beta-Ga2O3 (C2/m, No. 12), gallium-site zinc, charge state q = -1, on a Ga lattice site with tetrahedral coordination; PBEsol (partly with r²SCAN force constants) + T-matrix (remark: not checked against measurements; the defect's scattering is probably a little low; a charged defect's resonance can depend on the cell's size); lowest phonon scattering resonance frequency (sharp or broad) from phase-shift analysis 5.4 THz
3C-SiC (F-43m), interstitial Zn, charge +2; HSE06 (partly with r²SCAN force constants) + T-matrix (remark: not checked against measurements; the defect's scattering is probably a little low; a charged defect's resonance can depend on the cell's size); lowest phonon scattering resonance frequency (sharp or broad) from phase-shift analysis 5.5 THz
C (Fd-3m), V on C's site, charge -1, 2 unpaired electrons; r²SCAN + T-matrix (remark: not checked against measurements; leaves out scattering by the defect's spin or reorientation); lowest phonon scattering resonance frequency (sharp or broad) from phase-shift analysis 7.1 THz
c-BP, nitrogen interstitial defect, q = -1; r²SCAN + T-matrix (remark: not checked against measurements; rough, as an atom is too loosely held to be harmonic); lowest phonon scattering resonance frequency (sharp or broad) from phase-shift analysis 2.1 THz
ZnO, hydrogen interstitial defect, q = +1; r²SCAN + T-matrix (remark: not checked against measurements; the defect's scattering is probably a little low; a charged defect's resonance can depend on the cell's size; rough, as an atom is too loosely held to be harmonic); lowest phonon scattering resonance frequency (sharp or broad) from phase-shift analysis 1.6 THz
GaN, gallium-site platinum, neutral charge state, spin magnetic moment 3 μ_B; PBEsol (partly with r²SCAN force constants) + T-matrix (remark: not checked against measurements; leaves out scattering by the defect's spin or reorientation); lowest phonon scattering resonance frequency (sharp or broad) from phase-shift analysis 1.9 THz
monoclinic HfO2 (P21/c), interstitial Li, charge +1; r²SCAN + T-matrix (remark: not checked against measurements; the defect's scattering is probably a little low; a charged defect's resonance can depend on the cell's size; the host's anharmonic force constants fit less well than usual); lowest phonon scattering resonance frequency (sharp or broad) from phase-shift analysis 5.7 THz
wurtzite BeO, oxygen-site nitrogen, q = -1; r²SCAN + T-matrix (remark: not checked against measurements; the defect's scattering is probably a little low; a charged defect's resonance can depend on the cell's size; the change in the bonds probably reaches beyond the atoms calculated); lowest phonon scattering resonance frequency (sharp or broad) from phase-shift analysis 17 THz
Si, nickel interstitial defect, uncharged; HSE06 (partly with r²SCAN force constants) + T-matrix (remark: not checked against measurements; rough, as an atom is too loosely held to be harmonic); lowest phonon scattering resonance frequency (sharp or broad) from phase-shift analysis 1.1 THz
β-Si3N4, silicon-site tin, relaxed off-site Sn, interstitial–vacancy-like configuration, defect charge -2; r²SCAN + T-matrix (remark: not checked against measurements; the defect's scattering is probably a little low; a charged defect's resonance can depend on the cell's size; this method makes the pure crystal's conductivity far too high); lowest phonon scattering resonance frequency (sharp or broad) from phase-shift analysis 3.2 THz
rhombohedral ZnInGaO4 (R3m, No. 160), hydrogen interstitial defect, ordered model, q = +1; PBEsol (partly with r²SCAN force constants) + T-matrix (remark: not checked against measurements; the defect's scattering is probably a little low; a charged defect's resonance can depend on the cell's size; the real, disordered material conducts heat much less well; rough, as an atom is too loosely held to be harmonic); lowest phonon scattering resonance frequency (sharp or broad) from phase-shift analysis 2.1 THz
zinc-blende AlP (F-43m), interstitial Cu, charge +1; HSE06 (partly with r²SCAN force constants) + T-matrix (remark: not checked against measurements; the defect's scattering is probably a little low; a charged defect's resonance can depend on the cell's size); lowest phonon scattering resonance frequency (sharp or broad) from phase-shift analysis 2.5 THz